DFT results

## corundum (aluminum(III) oxide), Ru dopant on an Al site (Ru_Al), charge -1, atom: O with 3 Al at 1.80 to 1.92 Å and 1 Ru at 2.07 Å, 2.1 Å from the defect
PBEsol ΔSCF on r2SCAN geometries results
remark: such values missed their lab check
O 1s core-electron binding energy shift (ΔCEBE) relative to the pristine lattice: -0.88 eV

## a-InGaZnO (In:Ga:Zn = 2:2:1), O atom (neighbours Ga at 1.82 Å (which has 4 O), Ga at 1.88 Å (6 O), Ga at 2.07 Å (5 O); 2.54 Å from the defect) at interstitial H (charge -1; as H on metal; nearest metals Ga at 1.8 Å, In at 2.0 Å, In at 2.7 Å, In at 3.0 Å and Ga at 3.0 Å)
LAK ΔSCF on r2SCAN geometries results
remark: not checked against measurements; a learned potential made the glass; usually not the lowest form at this charge; without the cell's charged background, about 0.2 eV higher per unit of positive charge
core-electron binding energy shift ΔCEBE of O 1s from the O mean in the defect-free film: -0.06 eV

## amorphous oxide of In and Ga in the atomic ratio 1:2, O atom (neighbours Ga at 1.85 Å (which has 4 O), Ga at 1.87 Å (4 O), Ga at 1.91 Å (4 O); 2.35 Å from the defect) at an O vacancy (charge +2; the missing O was bonded to 4 Ga; nearest metals Ga at 2.1 Å, Ga at 2.1 Å, Ga at 2.1 Å, Ga at 2.2 Å and Ga at 3.3 Å)
r2SCAN ΔSCF results
remark: not checked against measurements; a learned potential made the glass; without the cell's charged background, about 0.2 eV higher per unit of positive charge
core-electron binding energy shift ΔCEBE of O 1s from the O mean in the defect-free film: 1.10 eV

## a-InGaZnO (In:Ga:Zn = 3:1:2), O atom (of a hydroxyl; neighbours Zn at 2.08 Å (which has 4 O), In at 2.24 Å (6 O), In at 2.24 Å (5 O); H at 0.971 Å; 0.97 Å from the defect) at interstitial H (charge -1; as a hydroxyl; nearest metals Zn at 2.4 Å, Zn at 2.4 Å, In at 2.6 Å, In at 2.7 Å and In at 2.9 Å)
HSE06 ΔSCF on r2SCAN geometries results
remark: a learned potential made the glass; the structure isn't a minimum in HSE06; it may ionize in a larger cell; metals trap two of the electrons, and in HSE06 such forms are almost never as stable as charge +1; includes a lasting rearrangement of the glass; without the cell's charged background, about 0.2 eV higher per unit of positive charge
core-electron binding energy shift ΔCEBE of O 1s from the O mean in the defect-free film: 1.42 eV

## OH-terminated α-cristobalite SiO2(101) bearing 4.9 single Si–OH groups per square nanometer, O atom (in C6H20HfN3O3Zr; bonded to H and Hf; accepting an H bond from O) of the adsorbed product of the step Hf-O-H* + Zr(NMe2)4 → Hf-O-Zr(NMe2)3* + HNMe2 (earlier: HfCl4 binds at O-H and loses Cl as HCl, then H2O replaces the grafted group's Cl with OH, releasing HCl (three times)), adsorbed at an areal density of 0.61/nm²
r2SCAN ΔSCF on r2SCAN+rVV10 geometries results
remark: not checked against measurements; the product may have lower forms
O 1s core-level shift with respect to O bound to 2 H atoms in gaseous H2O: -1.97 eV
initial-state O 1s chemical shift referenced to O bonded to 2 H atoms in the free H2O molecule: 0.61 eV
O 1s final-state shift (screening part only) vs. O bonded to 2 H in H2O(g): -2.58 eV

## a-Al2O3/a-InGaZnO4 stack, O atom (bonded to 1 H at 0.99 Å, 1 Ga at 1.90 Å and 1 Zn at 1.99 Å; bonded to the added H; 2.2 Å into the amorphous InGaZnO4 from the interface) at a Ga vacancy with added 2 H (charge +1; 2.0 Å into the amorphous InGaZnO4 from the interface) in a stack
PBEsol ΔSCF on HSE06 geometries results
remark: atoms' shifts narrowly missed their lab check; one small model of the interface; includes a wider rearrangement of the stack; a lower structure may be missing
O 1s BE shift (reference: mean peak position inside the amorphous InGaZnO4, defect absent): 1.66 eV
O 1s ΔBE (initial-state part, ref. mean BE inside a-InGaZnO4 without the defect): 0.77 eV
O 1s CLS, screening part (ref. mean line inside defect-free a-InGaZnO4): 0.89 eV

## amorphous In-Ga-Zn oxide (In:Ga:Zn = 2:1:2), O atom (neighbours Ga at 1.90 Å (which has 4 O), Zn at 1.97 Å (4 O), Zn at 2.00 Å (4 O), Zn at 2.13 Å (5 O)), defect-free, quenched sample 3
LAK ΔSCF on r2SCAN geometries results
remark: not checked against measurements; a learned potential made the glass
core-electron binding energy shift ΔCEBE of O 1s from the O mean in the defect-free film: 0.51 eV

## pristine p(2×2)-reconstructed Si(100) with buckled dimers, O atom (bonded to C and Si, and to Si of the surface) of intact adsorbed Si(OEt)4, adsorbed at an areal density of 0.85/nm²
r2SCAN ΔSCF on r2SCAN+rVV10 geometries results
remark: not checked against measurements; at best metastable, as a reacted form is lower
O 1s binding energy shift vs. O bound to C and Si in gaseous Si(OEt)4: 1.37 eV
initial-state part of the O 1s shift (relative to O bonded to C and Si in gaseous Si(OEt)4): 3.58 eV
final-state (screening) part of the O 1s shift (relative to O bonded to C and Si in gaseous Si(OEt)4): -2.21 eV

## amorphous Ga-Zn oxide (Ga:Zn = 5:1), O atom (of a hydroxyl; neighbours Ga at 1.90 Å (which has 4 O), Ga at 1.93 Å (5 O); H at 0.996 Å; 1.0 Å from the defect) at an O vacancy holding two H (charge +2; as one H on metal and a hydroxyl; the missing O was bonded to 2 Ga and 2 Zn; nearest metals Ga at 1.8 Å, Zn at 2.2 Å, Ga at 2.3 Å, Zn at 2.5 Å and Ga at 3.2 Å)
r2SCAN ΔSCF results
remark: a learned potential made the glass; without the cell's charged background, about 0.2 eV higher per unit of positive charge
core-electron binding energy shift ΔCEBE of O 1s from the O mean in the defect-free film: 0.99 eV

## Ir(111), with a quarter layer of O in fcc hollows (2×2), O atom (in C2F3O2; bonded to C, and to Ir of the surface; one of 2 alike) of reacted CF3COOH (split into C2F3O2 (on Ir) and H (on O)), coverage 0.98 per nm²
PBEsol ΔSCF on r2SCAN+rVV10 geometries results
remark: not checked against measurements; other products may be lower
O 1s binding energy shift relative to O bonded to C in gas-phase CF3COOH (work function of the adsorbate-free surface added): -1.85 eV

## a-Al2O3/a-InGaZn4O7 stack, O atom (bonded to 2 Al at 1.84 to 1.94 Å and 2 Zn at 2.04 to 2.09 Å; 3.1 Å from the defect's centre; 0.1 Å into the amorphous Al2O3 from the interface) at C on O's site with added H (charge 0; spin moment 1 μB; 1.4 Å into the amorphous InGaZn4O7 from the interface) in a stack
r2SCAN ΔSCF on HSE06 geometries results
remark: atoms' shifts narrowly missed their lab check; one small model of the interface; the mean of any spin-split line; includes a wider rearrangement of the stack; a lower structure may be missing
O 1s core-level shift relative to the same atom in the defect-free structure: -0.08 eV

## monoclinic zirconium(IV) oxide, pair made of a F dopant on an O site and a Si dopant on a Zr site (F_O–Si_Zr), charge +1, on the O site with 3 Zr at 2.05 to 2.16 Å, atom: O with 1 Si at 1.78 Å and 3 Zr at 2.23 to 2.78 Å, 1.8 Å from the defect
PBEsol ΔSCF on r2SCAN geometries results
remark: such values missed their lab check
O 1s core-level shift relative to the same site in the perfect crystal: 0.25 eV
O 1s BE shift referenced to the mean over O sites in the pristine host: 0.47 eV

## a-Al2O3/a-SiO2 stack, O atom (bonded to 3 Al at 1.73 to 1.91 Å; 2.2 Å from the defect's centre; 5.2 Å into the amorphous Al2O3 from the interface) at an O vacancy (charge 0; 4.4 Å into the amorphous Al2O3 from the interface) in a stack
PBEsol ΔSCF on HSE06 geometries results
remark: atoms' shifts narrowly missed their lab check; one small model of the interface; includes a wider rearrangement of the stack; atoms move off their sites
O 1s core-level shift relative to the same atom in the defect-free structure: -0.55 eV
initial-state part of the defect-induced O 1s BE shift (same atom, with vs. without the defect): -0.24 eV
core-hole screening contribution to the O 1s shift with respect to the same atom in the absence of the defect: -0.31 eV

## non-crystalline InGaZnO4 formed by cooling at 270 kelvin per picosecond, O atom (neighbours Zn at 1.92 Å (which has 4 O), Zn at 2.08 Å (4 O), In at 2.16 Å (5 O), In at 2.28 Å (5 O); 3.24 Å from the defect) at an O vacancy (charge +2; the missing O was bonded to 1 In, 1 Ga and 1 Zn; nearest metals In at 2.6 Å, Zn at 2.7 Å, Zn at 2.8 Å, Ga at 2.9 Å and In at 3.1 Å)
HSE06 ΔSCF on r2SCAN geometries results
remark: not checked against measurements; a learned potential made the glass; includes a lasting rearrangement of the glass; without the cell's charged background, about 0.2 eV higher per unit of positive charge
core-electron binding energy shift ΔCEBE of O 1s from the O mean in the defect-free film: 0.21 eV

## monoclinic HfO2(001) on amorphous SiO2, O atom (bonded to 1 Si at 1.61 Å and 2 Hf at 2.26 to 2.29 Å; 4.7 Å from the defect's centre; 0.2 Å into the monoclinic HfO2 from the interface) at an O vacancy with 2 La in place of 2 Hf beside it (charge 0; 0.9 Å into the monoclinic HfO2 from the interface) in a stack
r2SCAN ΔSCF on HSE06 geometries results
remark: atoms' shifts narrowly missed their lab check; one small model of the interface; includes a wider rearrangement of the stack
O 1s core-level shift relative to the mean binding energy inside the defect-free monoclinic HfO2: 0.64 eV

## amorphous Al2O3 sandwiched between TiN(001) electrodes, O atom (bonded to 3 Al at 1.76 to 1.92 Å; 4.1 Å into the amorphous Al2O3 from the electrode's outer plane) in a stack
LAK ΔSCF on r2SCAN geometries results
remark: atoms' shifts narrowly missed their lab check; one small model of the interface; the stack has a lower, rebuilt form; the shift's zero is unsure by a few tenths of an eV
O 1s core-electron binding energy shift (ΔCEBE), zeroed at the mean for amorphous Al2O3 lying 3 to 5.5 Å from the metal: -0.49 eV

## a-InGaZnO (In:Ga:Zn = 1:1:4), hydroxyl's O at interstitial H (charge -1; with two electrons trapped on metals)
HSE06 ΔSCF on r2SCAN geometries results
remark: a learned potential made the glass; without the cell's charged background, about 0.2 eV higher per unit of positive charge; most sites may ionize in a larger cell; some sites aren't minima in HSE06; some sites include a lasting rearrangement of the glass; most sites are probably less stable than at charge +1
O 1s BE shift vs. the defect-free film's O mean (average of 16 sites): 0.97 eV
lowest of 16 site-resolved oxygen 1s binding-energy shifts, with the oxygen mean in the defect-free film taken as zero: 0.18 eV
O 1s core-level binding energy shift relative to the O average in the defect-free film (maximum over 16 sites): 2.37 eV

## bare CoSi2(111), ending in a Si-Co-Si trilayer, O atom (in CHO; bonded to C, and to Si of the surface) of reacted HCOOH (split into OH (on Si) and CHO (on Co and Si)), coverage 0.91 per nm²
RPBE ΔSCF on r2SCAN+rVV10 geometries results
remark: not checked against measurements; other products may be lower
O 1s binding energy shift relative to O bonded to C in gas-phase HCOOH (work function of the adsorbate-free surface added): -2.03 eV

## orthorhombic Hf0.5Zr0.5O2(100)/amorphous SiO2 stack, O atom (bonded to 1 Si at 1.61 Å, 1 Zr at 2.07 Å and 1 Hf at 2.46 Å; 0.5 Å from the defect's centre; 0.1 Å into the orthorhombic Hf0.5Zr0.5O2 from the interface) at an O vacancy (charge +2; 0.3 Å into the orthorhombic Hf0.5Zr0.5O2 from the interface) in a stack
HSE06 ΔSCF results
remark: atoms' shifts narrowly missed their lab check; one small model of the interface; the alloy is an ordered stand-in; includes a wider rearrangement of the stack; atoms move off their sites; the defect has rebonded away from its first site; not converged with the cell's size
core-level O 1s binding-energy shift (relative to the mean line inside the orthorhombic Hf0.5Zr0.5O2 without the defect): 1.66 eV

## bare C54-TiSi2(001), O atom (bonded to H and C, and to Ti of the surface) of intact adsorbed EtCOOH, coverage 0.64 per nm²
r2SCAN ΔSCF on r2SCAN+rVV10 geometries results
remark: not checked against measurements; the thin slab distorts; the surface is metastable, as it has a lower form; a bond of the surface opens
core-level O 1s binding-energy shift (relative to O bonded to H and C in gaseous EtCOOH, after adding the adsorbate-free surface's work function): -2.39 eV
initial-state part of the O 1s shift (relative to O bonded to H and C in gaseous EtCOOH, after adding the adsorbate-free surface's work function): 0.60 eV
final-state (screening) part of the O 1s shift (relative to O bonded to H and C in gaseous EtCOOH, after adding the adsorbate-free surface's work function): -2.99 eV

## a-InGaZnO (In:Ga:Zn = 4:2:3), O atom (neighbours Ga at 1.81 Å (which has 4 O), Zn at 2.03 Å (4 O), In at 2.04 Å (6 O); 2.33 Å from the defect) at interstitial H (charge -1; as H on metal; nearest metals Zn at 1.6 Å, Zn at 2.0 Å, Ga at 2.5 Å, In at 3.2 Å and In at 3.2 Å)
r2SCAN ΔSCF results
remark: not checked against measurements; a learned potential made the glass; usually not the lowest form at this charge; without the cell's charged background, about 0.2 eV higher per unit of positive charge
core-electron binding energy shift ΔCEBE of O 1s from the O mean in the defect-free film: -0.29 eV

## cubic Y2O3 [Ia-3], F on O's site, charge +1, atom: O with 4 Y at 2.18 to 2.35 Å, 4.6 Å from the defect
r2SCAN ΔSCF results
remark: such values missed their lab check
O 1s core-electron binding energy shift (ΔCEBE) relative to the pristine lattice: 0.45 eV
initial-state component of the oxygen 1s XPS chemical shift, referenced to the defect-free host: 0.41 eV
final-state relaxation contribution to the O 1s BE shift from the perfect-lattice value: 0.04 eV

## a-InGaZnO (In:Ga:Zn = 1:3:2), O atom (neighbours Ga at 1.80 Å (which has 4 O), Ga at 1.83 Å (4 O), Ga at 2.01 Å (5 O); 2.87 Å from the defect) at an O vacancy holding two H (charge 0; as two H on metals; the missing O was bonded to 2 Ga and 1 Zn; nearest metals Ga at 1.9 Å, Ga at 2.0 Å, Zn at 2.2 Å, Ga at 3.1 Å and Ga at 3.2 Å)
r2SCAN ΔSCF results
remark: not checked against measurements; a learned potential made the glass
core-electron binding energy shift ΔCEBE of O 1s from the O mean in the defect-free film: -0.28 eV

## a-InGaZnO (In:Ga:Zn = 1:1:2), O atom (neighbours Ga at 1.81 Å (which has 4 O), Zn at 2.04 Å (4 O), Zn at 2.14 Å (4 O), In at 2.15 Å (6 O); 2.49 Å from the defect) at interstitial H (charge -1; as H on metal; nearest metals Zn at 1.7 Å, Zn at 1.7 Å, Ga at 2.5 Å, Zn at 3.0 Å and Ga at 3.2 Å)
r2SCAN ΔSCF results
remark: not checked against measurements; a learned potential made the glass; usually not the lowest form at this charge; without the cell's charged background, about 0.2 eV higher per unit of positive charge
core-electron binding energy shift ΔCEBE of O 1s from the O mean in the defect-free film: -0.17 eV